First-principles data

Task: estimate the r2SCAN result for LiCu2CrO3 (P42/mnm).
Answer: magnetic moment 0.43 μB/atom

Q: What does PBE+U give for CoZnOSe (P3m1, no. 156)?
A: The magnetic moment is 0.74 μB/atom.

Task: estimate the PBEsol result for Cu₂CoPtAl₄ (Cmmm, no. 65) (-1% biaxial strain in the (100) plane).
Answer: magnetic moment 0.06 μB/atom

Task: estimate the r2SCAN+rVV10 result for double perovskite strontium copper tellurate.
Answer: magnetic moment 0.10 μB/atom

Q: What does LDA give for Fe₇Pd (Im3̄m, no. 229)?
A: The magnetic moment is 2.03 μB/atom.

Task: estimate the r2SCAN result for Sr₄MnVO₈ (Cmmm, no. 65).
Answer: magnetic moment 0.00 μB/atom

Task: estimate the LDA (VWN) result for CuAu-I-type MnPd.
Answer: magnetic moment 0.00 μB/atom

Task: estimate the PBE result for Bi₂RuFeO₆ (R3, no. 146) (-1% biaxial strain in the (0001) plane).
Answer: magnetic moment 0.39 μB/atom

Task: estimate the PBEsol result for MnCoPd₃Ni₃ (P4̄m2, no. 115).
Answer: magnetic moment 1.05 μB/atom

Q: What does r2SCAN+rVV10 give for ordered ReSe₁.₅Te₀.₅ (P3m1, no. 156)?
A: The magnetic moment is 0.09 μB/atom.

Task: estimate the HSE03 result for CoTiF₆ (P4/mmm, no. 123) (P4/mmm order with 67% unlike pairs) (remark: doubtful: the run may have ended in a false, metastable or unconverged electronic or spin state).
Answer: magnetic moment 0.38 μB/atom

Task: estimate the PBE result for MnFe₂Pd₂Ni₇ (Pmm2, no. 25) (+1.6% uniaxial strain along [010], other dimensions held).
Answer: magnetic moment 1.22 μB/atom

Task: estimate the PW91 result for CoPdCu (P3̄m1, no. 164) (-1.5% biaxial strain in the (0001) plane).
Answer: magnetic moment 0.62 μB/atom

Q: What does r2SCAN+rVV10 give for NiVBiO6 (Cc)?
A: The magnetic moment is 0.22 μB/atom.

Task: estimate the PBEsol result for TiV₂NbO₈ (Pmmm, no. 47) (at 5 GPa).
Answer: magnetic moment 0.23 μB/atom

Q: What does SCAN give for MgCd₂Mn₃Te₆ (P4/mmm, no. 123) (at 3 GPa)?
A: The magnetic moment is 1.20 μB/atom.

Q: What does optB86b-vdW give for Cr2O3 (R-3c) (remark: not the ground state)?
A: The magnetic moment is 1.20 μB/atom.

Q: What does PBE give for MnZn₃ (P4/mmm, no. 123) (+1.6% biaxial strain in the (001) plane)?
A: The magnetic moment is 0.00 μB/atom.

Task: estimate the PBE+U result for LiCo₂F₆ (P4₂nm, no. 102).
Answer: magnetic moment 0.11 μB/atom

Task: estimate the PBE+U result for NaYMn2O6 (Pmn21).
Answer: magnetic moment 0.60 μB/atom

Q: What does RPBE give for CrAsBr (P6̄m2, no. 187) (on the lattice of MoAsBr)?
A: The magnetic moment is 0.83 μB/atom.

Task: estimate the PBE result for K₆NiBi₅ (Pmmn, no. 59).
Answer: magnetic moment 0.00 μB/atom

Q: What does r2SCAN give for fcc iron (Fm3̄m, no. 225) (remark: not the ground state)?
A: The magnetic moment is 2.85 μB/atom.
In experiments on Fe (fcc, Fm-3m), the saturation moment per atom is 2.5 μB (film, metastable fcc, epitaxial, high-spin, lattice constant 3.65 A).

Task: estimate the PBEsol result for CoAgCu₂ (Pmm2, no. 25).
Answer: magnetic moment 0.37 μB/atom